r²SCAN predicts that Na<sub>2</sub>Ca(CO<sub>3</sub>)<sub>2</sub> (P1, #1) (remark: without LO-TO splitting) has a highest optical phonon frequency at Γ of 1479 cm^-1.
r²SCAN predicts that Li<sub>3</sub>IrB<sub>2</sub>C<sub>2</sub> (R-3m, #166) has a ρ of 5.96 g/cm3, a cohesive energy per atom of 5.33 eV per atom and a total DOS at the Fermi energy of 0.151 per eV per atom.
HSE06 predicts that LaAlNb<sub>2</sub>O<sub>8</sub> (P-3m1, #164) has a calculated bandgap of 5.86 eV.
r²SCAN gives NaRhSn<sub>2</sub> (Cmcm, #63) a mean atomic volume of 21.5 Å3/atom.
r²SCAN gives LaPtSi3 (I4mm) (element: Pt) an avg. screening shift (Pt 4f7/2) of 0.78 eV.
HSE06 gives K<sub>2</sub>Cu<sub>2</sub>HfTe<sub>4</sub> (C222, #21) a calculated direct band gap of 2.14 eV.
r²SCAN gives ZnBr<sub>2</sub>O<sub>4</sub> (I-42d, #122) a high-frequency dielectric constant ε<sub>∞</sub> of 3.54, a lowest optical phonon frequency at Γ of 49 cm^-1 and a max. Gamma-point phonon frequency (incl. LO/TO splitting) of 750 cm^-1.
GW (G0W0 from r²SCAN) gives Li<sub>2</sub>CaSiO<sub>4</sub> (I-42m, #121) a calculated bandgap of 8.62 eV.
r²SCAN predicts that AlVBPO8 (P2) has a high-frequency dielectric constant ε<sub>∞</sub> of 2.70, a lowest optical phonon frequency at Γ of 29 cm^-1 and a max. Gamma-point phonon frequency (incl. LO/TO splitting) of 1217 cm^-1.
r²SCAN gives UGeV2O10 (C2/c) a formation energy of -2.57 eV per atom.
optB86b-vdW gives Li<sub>2</sub>Ta<sub>3</sub>S<sub>6</sub> (C2/m, #12) (NSP calculation) a ρ of 6.72 g/cm3 and a total DOS at the Fermi energy of 0.293 per eV per atom.
r²SCAN+rVV10 gives MgAl<sub>2</sub>Te<sub>4</sub> (R-3m, #166) an electron effective mass in the lightest direction of 0.28 m_e, a largest principal value of the conduction-band effective mass tensor of 0.58 m_e, an electron DOS mass of 1.39 m_e, an energy separation to the next conduction band at the CBM of 0.34 eV, a minimum energy separation to the next conduction band for states near the CBM of 0.17 eV and a splitting between the spin-up and spin-down conduction band minima of 0.00 eV.
r²SCAN predicts that NaCo(CO3)2 (R-3c) has a mean atomic volume of 9.7 Å3/atom.
PBE predicts that BaRh<sub>2</sub>Al<sub>2</sub> (I4/mmm, #139) has a formation energy of -0.66 eV per atom.
HSE06 gives Ba<sub>2</sub>ZnAs<sub>2</sub> (Ibam, #72) a formation energy of -1.11 eV per atom.
r²SCAN with independent particles and G0W0's gap predicts that Zr2Se3S (R-3m) (gap: G0W0, wavelength: 1550, thickness: 500) has an ε<sub>∞</sub> (IPA) of 9.31.